Computed values

DFT-HSE06 predicts that wurtzite GaN co-doped with Li (16.7% of cation sites) and Nb (16.7% of cation sites) (single-domain, fully relaxed Ga$_{32}$Li$_8$Nb$_8$N$_{48}$ supercell, one special quasi-random structure) (remark: not checked against measurements) has an elastic stiffness C$_{11}$ of 249 GPa, an elastic stiffness C$_{12}$ of 108 GPa, an elastic stiffness C$_{13}$ of 80 GPa, an elastic stiffness C$_{33}$ of 188 GPa and an elastic stiffness C$_{44}$ of 74 GPa. r2SCAN + Boltzmann transport with a constant mean free path predicts that ordered Mg$_{0.5}$Zn$_{0.5}$Ag [Fm$\bar{3}$m, no. 225] (r2SCAN-optimized geometry) (remark: this method missed its lab check) has a normal Hall coefficient at 295 K (low field, negative for n-type conduction) of 0.557 ×10⁻¹⁰ m³/C. DFT (LDA) gives TiO$_2$:Dy,Ta (rutile, 1 Dy_Ti + 1 Ta_Ti in 8 f.u.) (lowest-energy configuration in the search, zero-stress geometry, symmetry Cm, a ≤ b along the parent rutile axes) (remark: not checked against measurements; its symmetry isn't settled) a lattice constant a of 4.652 Å, a lattice parameter b of 4.652 Å, a cell length c of 3.004 Å, a cell volume per formula unit of 32.50 Å³ and a greatest deviation of any interaxial angle from 90° of 1.6 degrees. scalar-relativistic r2SCAN predicts that an isolated pair of neutral Al and Zr atoms (lowest electronic state found, classical scattering by the repulsive part of the potential, Zr striking Al at rest, by laboratory energy) (remark: not checked against measurements) has a −(1/N)(dE/dx)_n at E = 438 eV of 592 eV Å², a −(1/N)(dE/dx)_n at E = 1314 eV of 1010 eV Å², a −(1/N)(dE/dx)_n at E = 4381 eV of 1600 eV Å² and a −(1/N)(dE/dx)_n at E = 13143 eV of 2260 eV Å².